- InGaZnO4 in a low-density amorphous state at 5.53 g/cm³, O atom (bonded to 2 In and 1 Zn; 3.08 Å from the defect) at an O vacancy holding one H (charge +1; as H on metal; the missing O was bonded to 3 In and 1 Ga; nearest metals Ga at 1.9 Å, In at 2.2 Å, In at 2.4 Å, In at 2.6 Å and Zn at 3.3 Å): HSE06 on r2SCAN geometries (remark: such values missed their lab check; a learned potential made the glass; includes a lasting rearrangement of the glass) ¹⁷O C_Q 4.56 MHz
- amorphous In-Ga-Zn oxide (In:Ga:Zn = 4:2:3), O atom (bonded to 3 In and 1 Ga; 2.50 Å from the defect) at an O vacancy holding two H (charge 0; as two H on metals; the missing O was bonded to 3 In; nearest metals In at 2.0 Å, In at 2.2 Å, In at 2.3 Å, Ga at 3.0 Å and Zn at 3.1 Å): LAK on r2SCAN geometries (remark: such values missed their lab check; a learned potential made the glass) ¹⁷O C_Q -2.76 MHz